DFT results

According to HSE06 on r²SCAN+rVV10 geometries, polar o-Hf<sub>0.5</sub>Zr<sub>0.5</sub>O<sub>2</sub> with 6.25% of the cations replaced by Y and 1.56% of the O sites left vacant as compensation ((001) film, -2% biaxial strain, one Hf<sub>15</sub>Zr<sub>15</sub>Y<sub>2</sub>O<sub>63</sub> SQS, lowest-barrier unconstrained switching path found, 32 f.u.) has a calculated band gap (at the transition state) of 5.14 eV.
At the PBEsol level, tetragonal P42/nmc HfO<sub>2</sub> with Al substituting 12.5% of the cation sites and charge-compensating vacancies on 3.12% of the O sites (in-plane cell vectors of the polar phase's (111) plane scaled by +2% biaxial strain, own orientation of lowest energy, one special quasi-random Hf<sub>28</sub>Al<sub>4</sub>O<sub>62</sub> cell) (remark: not checked against measurements; the tetragonal cell is distorted, and is tetragonal only on average) shows a calculated band gap (counting any defect levels) of 4.29 eV.
According to HSE06 on r²SCAN+rVV10 geometries, ZrO<sub>2</sub> in the polar orthorhombic Pca2_1 phase ((001) film, -1% biaxial strain, homogeneous switching via the tetragonal phase) has a calculated band gap (at the transition state) of 5.88 eV.
According to PBEsol, orthorhombic perovskite NdLuO<sub>3</sub> (remark: this method missed its lab check; 4f levels left out) has a calculated band gap of 4.87 eV.
According to r2SCAN, (Y, Sc)-codoped Pbcn HfO<sub>2</sub> with 6.25% Y and 6.25% Sc on the cation sublattice and 3.12% compensating vacancies on the O sublattice (stress-free, Hf<sub>28</sub>Y<sub>2</sub>Sc<sub>2</sub>O<sub>62</sub> SQS supercell, one configuration) (remark: not checked against measurements) has a calculated band gap (counting any defect levels) of 4.47 eV.
According to PBEsol, planar-constrained hexagonal h-AlN with 16.7% of the cations replaced by B (-2% biaxial strain relative to the wurtzite phase's (0001) plane, one Al<sub>40</sub>B<sub>8</sub>N<sub>48</sub> SQS cell) (remark: the same calculation in HSE06 missed its lab check) has a calculated band gap (counting any defect levels) of 3.12 eV.
According to HSE06, wurtzite Zn0.67Mg0.33O with Hf on 2.08% of the cation sites and compensating vacancies on 2.08% of the cation sites (stress-free, one quasi-random Zn30Mg16HfO48 cell) (remark: this method missed its lab check) has a calculated band gap (counting any defect levels) of 3.03 eV.
According to LDA, tetragonal P42/nmc ZrO<sub>2</sub> with Al substituting 6.25% of the cation sites and charge-compensating vacancies on 1.56% of the O sites (in-plane cell vectors of the polar phase's (111) plane scaled by -1% biaxial strain, own orientation of lowest energy, one special quasi-random Zr<sub>30</sub>Al<sub>2</sub>O<sub>63</sub> cell) (remark: not checked against measurements) has a calculated band gap (counting any defect levels) of 3.89 eV.
According to HSE06, magnesium- and germanium-codoped wurtzite GaN, with 16.7% and 16.7% of cation sites occupied, respectively (stress-free, Ga<sub>32</sub>Mg<sub>8</sub>Ge<sub>8</sub>N<sub>48</sub> SQS supercell, one configuration) (remark: this method missed its lab check) has a calculated band gap (counting any defect levels) of 2.52 eV.
At the PBEsol level, layered hexagonal AlN (constrained planar) with 25% of the cations replaced by B in complete columns along the c axis (relaxed lattice, Al<sub>36</sub>B<sub>12</sub>N<sub>48</sub> simulation cell) (remark: the same calculation in HSE06 missed its lab check) shows a calculated band gap (counting any defect levels) of 3.16 eV.
At the HSE06 on r²SCAN+rVV10 geometries level, polar orthorhombic (Pca21) ZrO2 with Gd on 12.5% of the cation sites and Ta on 12.5% of the cation sites (stress-free, one quasi-random Zr24Gd4Ta4O64 cell) (remark: not checked against measurements; 4f levels left out) shows a calculated band gap (counting any defect levels) of 5.19 eV.
According to HSE06 on r²SCAN+rVV10 geometries, wurtzite-type GaN with indium substituted on 33.3% of the cation sites ((0001) film, +3% biaxial strain, one Ga<sub>32</sub>In<sub>16</sub>N<sub>48</sub> SQS, lowest-barrier unconstrained switching path found, 48 f.u.) has a calculated band gap (at the transition state) of 1.76 eV.
At the HSE06 on r²SCAN+rVV10 geometries level, polar o-HfO<sub>2</sub> with 3.12% of the cations replaced by Sr and 1.56% of the O sites left vacant as compensation (Hf<sub>31</sub>SrO<sub>63</sub> SQS (one configuration), (001) film strained biaxially by +1%, collective polarization reversal with role reversal of polar and spacer layers) shows a calculated band gap (at the transition state) of 5.15 eV.
According to HSE06 on r²SCAN+rVV10 geometries, wurtzite-type GaN with gadolinium substituted on 25% of the cation sites (stress-free, one Ga<sub>36</sub>Gd<sub>12</sub>N<sub>48</sub> SQS, homogeneous ferroelectric reversal along the path through the layered-hexagonal nonpolar reference) (remark: 4f levels left out) has a calculated band gap (at the transition state) of 2.10 eV.
At the r²SCAN+rVV10 level, ML GeS (structure type: SnS) (-2% equibiaxial strain, relaxation seeded with a polar structure) (remark: not checked against measurements) shows a calculated band gap of 1.76 eV.
According to HSE06 on r²SCAN+rVV10 geometries, planar-constrained hexagonal h-AlN with 33.3% of the cations replaced by Sc (+1% biaxial strain relative to the wurtzite phase's (0001) plane, one Al<sub>32</sub>Sc<sub>16</sub>N<sub>48</sub> SQS cell) (remark: this method missed its lab check) has a calculated band gap (counting any defect levels) of 2.50 eV.